At the HSE06 level, orthorhombic Ti<sub>2</sub>YO<sub>5</sub>(021) [Pmmn, #59] (terminated by O (out of TiO) over O, Ti (out of TiO) and O, from the bulk band edges) shows an E<sub>vac</sub> − E<sub>VBM</sub> of 5.37 eV.

Measurements on SiC (phase not stated) find an ionisation energy of 6.5 eV (approximate value). According to r2SCAN, 14H-silicon carbide(10-10) (terminated by Si<sub>2</sub>C<sub>2</sub> (out of Si<sub>5</sub>C<sub>5</sub>) over Si<sub>4</sub>C<sub>4</sub> (out of Si<sub>5</sub>C<sub>5</sub>) and Si<sub>4</sub>C<sub>4</sub>, from the bulk band edges) has an E<sub>vac</sub> − E<sub>VBM</sub> of 5.92 eV.

At the r²SCAN+U+rVV10 level, the (001) surface of In2Cr3F8 [P-1] (ending in In over F, from the bulk band edges) shows an E<sub>vac</sub> − E<sub>VBM</sub> of 4.61 eV.

According to HSE06, tetragonal SnPbTe<sub>2</sub>(110) [P4/mmm, #123] (terminated by SnPbTe2 over SnPbTe2, from the bulk band edges) has an E<sub>vac</sub> − E<sub>VBM</sub> of 4.11 eV.

According to r2SCAN, the (101) surface of Ba2CaSi4B2O14 [I-42m] (ending in SiO over O, from the bulk band edges) has an E<sub>vac</sub> − E<sub>VBM</sub> of 6.20 eV.

At the r2SCAN level, orthorhombic Sr<sub>2</sub>PO<sub>3</sub>N(010) [Pnma, #62] (terminated by O over Sr<sub>2</sub>PON, from the bulk band edges) shows an E<sub>vac</sub> − E<sub>VBM</sub> of 5.03 eV.

At the HSE06 level, rhombohedral FeInB<sub>2</sub>O<sub>6</sub>(10-14) [R-3, #148] (terminated by O over O and FeInB<sub>2</sub>O<sub>2</sub>, from the bulk band edges) shows an E<sub>vac</sub> − E<sub>VBM</sub> of 8.41 eV.

According to r2SCAN, tetragonal Sc<sub>2</sub>Ba<sub>3</sub>O<sub>5</sub>F<sub>2</sub>(100) [I4/mmm, #139] (terminated by Sc2Ba3O5F2 over Sc2Ba3O5F2, from the bulk band edges) has an E<sub>vac</sub> − E<sub>VBM</sub> of 4.20 eV.

At the r²SCAN+rVV10 level, monoclinic C<sub>14</sub>H<sub>16</sub>Ag<sub>2</sub>F<sub>6</sub>N<sub>6</sub>O<sub>8</sub>S<sub>2</sub>(001) [C2/m, #12] (terminated by O over 2 H, from the bulk band edges) shows an E<sub>vac</sub> − E<sub>VBM</sub> of 5.83 eV.

At the r2SCAN level, the (001) surface of BiHP4O12 [P-1] (ending in O over O and PO, from the bulk band edges) shows an E<sub>vac</sub> − E<sub>VBM</sub> of 9.22 eV.

According to HSE06, triclinic V<sub>3</sub>UO<sub>10</sub>(100) [P-1, #2] (terminated by 2 O over O, from the bulk band edges) has an E<sub>vac</sub> − E<sub>VBM</sub> of 7.29 eV.

At the r2SCAN level, triclinic BiYCaSrO<sub>6</sub>(010) [P-1, #2] (terminated by O over O and Ca, from the bulk band edges) shows an E<sub>vac</sub> − E<sub>VBM</sub> of 6.55 eV.